NiPtF6 in P-31c | r2SCAN+U and HSE06 | optical dielectric constant: 2.93 | ionic contribution to the dielectric constant: 1.81 | refractive index (RI): 1.71 | birefringence δ: 0.034 | electronic zero-frequency reflectivity R(0): 0.069 | αel: 8.76 Å³ per formula unit
CdCN3H6I3 in Cc | r2SCAN and r2SCAN+rVV10 | optical dielectric constant: 3.37 | ionic contribution to the dielectric constant: 2.98 | refractive index (RI): 1.84 | birefringence δ: 0.092 | electronic zero-frequency reflectivity R(0): 0.087 | αel: 27.4 Å³ per formula unit
Zn3Te2Se in Cc | r2SCAN and r2SCAN+rVV10 | optical dielectric constant: 7.43 | ionic contribution to the dielectric constant: 2.72 | refractive index (RI): 2.73 | birefringence δ: 0.006 | electronic zero-frequency reflectivity R(0): 0.215 | αel: 25.5 Å³ per formula unit
scheelite-type zirconium(IV) silicate | r2SCAN meta-GGA | optical dielectric constant: 4.22 | ionic contribution to the dielectric constant: 10.7 | refractive index (RI): 2.06 | birefringence δ: 0.011 | electronic zero-frequency reflectivity R(0): 0.119 | αel: 7.31 Å³ per formula unit; vs experimental value: ZrSiO4 (phase not stated): electronic permittivity 3.8 (from refractive index squared); ZrSiO4 (zircon, I41/amd): refractive index 1.95 (at 589 nm), size of the birefringence 0.06 (single crystal, at 589 nm)
potassium zinc orthophosphate (KZnPO4) in Pna21 | HSE06 hybrid DFT | optical dielectric constant: 2.42 | refractive index (RI): 1.55 | birefringence δ: 0.034 | electronic zero-frequency reflectivity R(0): 0.047 | αel: 7.77 Å³ per formula unit
IrNiBaO6 in P312 | r2SCAN+U and HSE06 | optical dielectric constant: 6.66 | ionic contribution to the dielectric constant: 7.47 | refractive index (RI): 2.58 | birefringence δ: 0.887 | electronic zero-frequency reflectivity R(0): 0.195 | αel: 19.9 Å³ per formula unit
lithium hexafluoromanganate(IV) (Li2MnF6) in P-3m1 | r2SCAN+U and HSE06 | optical dielectric constant: 2.45 | ionic contribution to the dielectric constant: 4.84 | refractive index (RI): 1.56 | birefringence δ: 0.023 | electronic zero-frequency reflectivity R(0): 0.048 | αel: 7.03 Å³ per formula unit
ULiN2 in I41/amd | HSE06 hybrid DFT | optical dielectric constant: 7.62 | refractive index (RI): 2.76 | birefringence δ: 0.029 | electronic zero-frequency reflectivity R(0): 0.219 | αel: 8.78 Å³ per formula unit
Rb2MnP2S6 in P21/c | r2SCAN+rVV10 and HSE06 | optical dielectric constant: 3.96 | ionic contribution to the dielectric constant: 3.95 | refractive index (RI): 1.99 | birefringence δ: 0.238 | electronic zero-frequency reflectivity R(0): 0.110 | αel: 32.9 Å³ per formula unit
Ru7Sr2O18 in P-1 | HSE06 hybrid DFT | optical dielectric constant: 9.71 | refractive index (RI): 3.12 | birefringence δ: 0.143 | electronic zero-frequency reflectivity R(0): 0.264 | αel: 56.1 Å³ per formula unit
vanadium antimonate (VSbO4) in I41md | HSE06 hybrid DFT | optical dielectric constant: 4.57 | refractive index (RI): 2.14 | birefringence δ: 0.097 | electronic zero-frequency reflectivity R(0): 0.132 | αel: 8.56 Å³ per formula unit
GaPSe3S in P1 | HSE06 hybrid DFT | optical dielectric constant: 6.02 | refractive index (RI): 2.45 | birefringence δ: 0.081 | electronic zero-frequency reflectivity R(0): 0.177 | αel: 22.3 Å³ per formula unit
BaMn(PO4)F2 in P21/c | HSE06 hybrid DFT | optical dielectric constant: 3.01 | refractive index (RI): 1.73 | birefringence δ: 0.161 | electronic zero-frequency reflectivity R(0): 0.072 | αel: 11.3 Å³ per formula unit
ZnBaPF in P4/nmm | r2SCAN meta-GGA | optical dielectric constant: 6.39 | ionic contribution to the dielectric constant: 9.49 | refractive index (RI): 2.53 | birefringence δ: 0.590 | electronic zero-frequency reflectivity R(0): 0.188 | αel: 12.5 Å³ per formula unit
BaS4O13 in C2/c | HSE06 hybrid DFT | optical dielectric constant: 2.38 | refractive index (RI): 1.54 | birefringence δ: 0.042 | electronic zero-frequency reflectivity R(0): 0.045 | αel: 19.8 Å³ per formula unit
orthorhombic Pr2SiO4Te | r2SCAN meta-GGA | optical dielectric constant: 5.60 | ionic contribution to the dielectric constant: 14.8 | refractive index (RI): 2.37 | birefringence δ: 0.035 | electronic zero-frequency reflectivity R(0): 0.165 | αel: 19.0 Å³ per formula unit
LaVP2O8 in C2 | r2SCAN+U and HSE06 | optical dielectric constant: 3.15 | ionic contribution to the dielectric constant: 8.86 | refractive index (RI): 1.77 | birefringence δ: 0.062 | electronic zero-frequency reflectivity R(0): 0.078 | αel: 15.1 Å³ per formula unit
AlAgTeS in Cc | r2SCAN and r2SCAN+rVV10 | optical dielectric constant: 6.55 | ionic contribution to the dielectric constant: 2.29 | refractive index (RI): 2.56 | birefringence δ: 0.093 | electronic zero-frequency reflectivity R(0): 0.192 | αel: 15.6 Å³ per formula unit
MnCo3Se4 in P-43m | r2SCAN+U and PBEsol+U | optical dielectric constant: 8.78 | ionic contribution to the dielectric constant: 1.79 | refractive index (RI): 2.96 | birefringence δ: 0.000 | electronic zero-frequency reflectivity R(0): 0.245 | αel: 32.3 Å³ per formula unit
AlYSr2S5 in Cmc21 | r2SCAN meta-GGA | optical dielectric constant: 4.84 | ionic contribution to the dielectric constant: 7.22 | refractive index (RI): 2.20 | birefringence δ: 0.065 | electronic zero-frequency reflectivity R(0): 0.141 | αel: 29.0 Å³ per formula unit
MgBa2Se3 in Pnma | HSE06 hybrid DFT | optical dielectric constant: 4.95 | refractive index (RI): 2.22 | birefringence δ: 0.009 | electronic zero-frequency reflectivity R(0): 0.144 | αel: 24.9 Å³ per formula unit
NdTeCl in P4/nmm | HSE06 hybrid DFT | optical dielectric constant: 7.78 | refractive index (RI): 2.79 | birefringence δ: 0.276 | electronic zero-frequency reflectivity R(0): 0.223 | αel: 13.4 Å³ per formula unit
HfP2S6 in R3 | r2SCAN and r2SCAN+rVV10 | optical dielectric constant: 5.85 | ionic contribution to the dielectric constant: 3.07 | refractive index (RI): 2.42 | birefringence δ: 0.467 | electronic zero-frequency reflectivity R(0): 0.172 | αel: 30.9 Å³ per formula unit
Cu2SiSe3 in Cmc21 | HSE06 hybrid DFT | optical dielectric constant: 7.95 | refractive index (RI): 2.82 | birefringence δ: 0.141 | electronic zero-frequency reflectivity R(0): 0.227 | αel: 20.7 Å³ per formula unit